We ran r²SCAN+rVV10 on Y3ScSb2 (Ibam, #72) and found that its nearest-neighbour Y–Sc distance is 3.10 Å and its nearest-neighbour Y–Sb distance is 3.12 Å.

When BaZn2(PO4)2 (R-3) is calculated with r²SCAN, the nearest-neighbour P–O distance is 1.51 Å, the nearest-neighbour Zn–O distance is 2.06 Å and the nearest-neighbour Ba–O distance is 2.88 Å.

When NbRh2Zn (I4/mmm, #139) is calculated with r²SCAN, the nearest-neighbour Nb–Rh distance is 2.69 Å and the nearest-neighbour Rh–Zn distance is 2.69 Å.

We ran r²SCAN on Y2CrZnC (P4/mmm, #123) and found that its nearest-neighbour Cr–C distance is 1.94 Å, its nearest-neighbour Y–C distance is 2.50 Å and its nearest-neighbour Y–Zn distance is 3.16 Å.

When YMgAu2 (P4/mmm, #123) is calculated with r²SCAN, the nearest-neighbour Mg–Au distance is 2.90 Å and the nearest-neighbour Y–Au distance is 3.06 Å.

When AcNp2O8 (C2/m) is calculated with r²SCAN, the nearest-neighbour Np–O distance is 1.85 Å and the nearest-neighbour Ac–O distance is 2.43 Å.

We ran r²SCAN on LaMg2Zn (Cmcm, #63) and found that its nearest-neighbour Mg–Zn distance is 2.77 Å and its nearest-neighbour La–Zn distance is 3.13 Å.

When CaV2Ga4 (I4/mmm) is calculated with r²SCAN, the first-neighbor distance r(Ga–Ga) is 2.62 Å, the first-neighbor distance r(V–V) is 2.66 Å and the nearest-neighbour Ca–Ga distance is 2.85 Å.

We ran r²SCAN on LaHfTiIr2 (I-4m2) and found that its nearest-neighbour Hf–Ir distance is 2.62 Å, its nearest-neighbour Ti–Ir distance is 2.62 Å and its nearest-neighbour La–Ir distance is 3.38 Å.

We ran r²SCAN on Ni4AgIn (F-43m, #216) and found that its first-neighbor distance r(Ni–Ni) is 2.40 Å, its nearest-neighbour Ni–Ag distance is 2.82 Å and its nearest-neighbour Ni–In distance is 2.82 Å.

When Mn2FeGa (Imm2) is calculated with r²SCAN, the nearest-neighbour Mn–Fe distance is 2.54 Å, the nearest-neighbour Fe–Ga distance is 2.57 Å and the first-neighbor distance r(Mn–Mn) is 2.57 Å.

We ran r²SCAN on Ca2Ni3PtSn4 (P-4m2, #115) and found that its nearest-neighbour Ni–Sn distance is 2.49 Å, its nearest-neighbour Pt–Sn distance is 2.62 Å and its nearest-neighbour Ca–Sn distance is 3.32 Å.